Simulation summary

We ran DFT-r2SCAN on Ga$_{3}$Au$_{4}$Ba$_{2}$Ge (space group P$\bar{4}$m2, #115) and found that its number of 5p electrons per barium atom in filled states is 6.0, its band center ε_5p − E$_{F}$ of occupied Ba states is -13.57 eV, its number of 5d electrons per gold atom in filled states is 9.6, its band center ε_5d − E$_{F}$ of occupied Au states is -4.95 eV, its number of 4s electrons per gallium atom in filled states is 1.5 and its band center ε_4s − E$_{F}$ of occupied Ga states is -6.14 eV.
We ran DFT-r2SCAN on LiPbLuSe3 (space group C2/m) and found that its number of 6s electrons per lead atom in filled states is 1.9, its DOS-weighted average of E − E$_{VBM}$ over occupied Pb 6s states is -7.23 eV, its number of 6p electrons per lead atom in filled states is 1.5, its number of 5d electrons per lutetium atom in filled states is 1.9, its number of 4f electrons per lutetium atom in filled states is 14 and its DOS-weighted average of E − E$_{VBM}$ over occupied Lu 4f states is -4.57 eV.
We ran DFT-r2SCAN on Al$_{2}$Ni$_{3}$Ti (space group P4/mmm, #123) and found that its number of 3d electrons per titanium atom in filled states is 2.9, its band center ε_3d − E$_{F}$ of occupied Ti states is -2.02 eV, its number of 3d electrons per nickel atom in filled states is 8.9, its band center ε_3d − E$_{F}$ of occupied Ni states is -2.45 eV, its number of 3p electrons per aluminum atom in filled states is 2.5 and its band center ε_3p − E$_{F}$ of occupied Al states is -4.48 eV.
We ran DFT-r2SCAN on Ag$_{2}$Ba$_{3}$Ge$_{2}$ (space group C2/m, #12) and found that its number of 4p electrons per germanium atom in filled states is 3.7 and its band center ε_4p − E$_{F}$ of occupied Ge states is -1.49 eV.
When C$_{9}$H$_{7}$ClN$_{2}$ (space group P$\bar{1}$, #2) is calculated with r2SCAN+rVV10, the number of 3p electrons per chlorine atom in filled states is 5.1 and the DOS-weighted average of E − E$_{VBM}$ over occupied Cl 3p states is -2.97 eV.
We ran DFT-r2SCAN on Ru$_{4}$FeTa$_{3}$ (space group Pmmm, #47) and found that its number of 5d electrons per tantalum atom in filled states is 3.8, its band center ε_5d − E$_{F}$ of occupied Ta states is -3.85 eV, its number of 3d electrons per iron atom in filled states is 6.5, its band center ε_3d − E$_{F}$ of occupied Fe states is -3.57 eV, its number of 4d electrons per ruthenium atom in filled states is 7.3 and its band center ε_4d − E$_{F}$ of occupied Ru states is -3.54 eV.
When Be$_{2}$BO$_{4}$H (space group Pbca, #61) is calculated with DFT-r2SCAN, the number of 1s electrons per hydrogen atom in filled states is 0.3, the DOS-weighted average of E − E$_{VBM}$ over occupied H 1s states is -5.29 eV, the number of 2p electrons per boron atom in filled states is 1.1, the DOS-weighted average of E − E$_{VBM}$ over occupied B 2p states is -4.33 eV, the number of 2p electrons per oxygen atom in filled states is 5.0 and the DOS-weighted average of E − E$_{VBM}$ over occupied O 2p states is -2.93 eV.
We ran r2SCAN+rVV10 on C$_{13}$H$_{10}$ClNO$_{2}$ (space group P$\bar{1}$, #2) and found that its number of 2p electrons per nitrogen atom in filled states is 3.7, its DOS-weighted average of E − E$_{VBM}$ over occupied N 2p states is -6.29 eV, its number of 3p electrons per chlorine atom in filled states is 5.1 and its DOS-weighted average of E − E$_{VBM}$ over occupied Cl 3p states is -4.01 eV.
When TaAsO4 (space group Pc) is calculated with DFT-r2SCAN, the number of 5d electrons per tantalum atom in filled states is 2.3, the DOS-weighted average of E − E$_{VBM}$ over occupied Ta 5d states is -4.64 eV, the number of 4s electrons per arsenic atom in filled states is 1.4, the DOS-weighted average of E − E$_{VBM}$ over occupied As 4s states is -6.75 eV, the number of 4p electrons per arsenic atom in filled states is 1.6 and the DOS-weighted average of E − E$_{VBM}$ over occupied As 4p states is -4.42 eV.
When Ni$_{6}$Y$_{12}$Te (space group Im$\bar{3}$, #204) is calculated with DFT-r2SCAN, the number of 4d electrons per yttrium atom in filled states is 2.1, the band center ε_4d − E$_{F}$ of occupied Y states is -1.55 eV, the number of 3d electrons per nickel atom in filled states is 8.9, the band center ε_3d − E$_{F}$ of occupied Ni states is -2.00 eV, the number of 5s electrons per tellurium atom in filled states is 1.7 and the band center ε_5s − E$_{F}$ of occupied Te states is -12.49 eV.
When Ga$_{6}$InMg$_{12}$ (space group R$\bar{3}$, #148) is calculated with DFT-r2SCAN, the number of 5s electrons per indium atom in filled states is 1.6, the band center ε_5s − E$_{F}$ of occupied In states is -5.88 eV, the number of 5p electrons per indium atom in filled states is 3.6, the band center ε_5p − E$_{F}$ of occupied In states is -2.59 eV, the number of 4s electrons per gallium atom in filled states is 1.6 and the band center ε_4s − E$_{F}$ of occupied Ga states is -5.89 eV.
We ran r2SCAN+rVV10 on Fr2SnTeSe2 (space group C2/m) and found that its number of 5s electrons per tin atom in filled states is 1.3, its DOS-weighted average of E − E$_{VBM}$ over occupied Sn 5s states is -7.61 eV, its number of 5p electrons per tin atom in filled states is 2.1, its number of 5s electrons per tellurium atom in filled states is 1.8, its DOS-weighted average of E − E$_{VBM}$ over occupied Te 5s states is -9.70 eV and its number of 5p electrons per tellurium atom in filled states is 4.8.